Computed values

In<sub>2</sub>Ga<sub>2</sub>AlN<sub>5</sub> in I-4m2, tetragonal; DFT-PBE; cell volume per atom: 13.1 Å^3/atom
Hf<sub>3</sub>NbTi<sub>2</sub>N<sub>6</sub> in C2/m, monoclinic; PET-OMAD-S (machine-learned potential); ΔE<sub>f</sub>: -1.81 eV per atom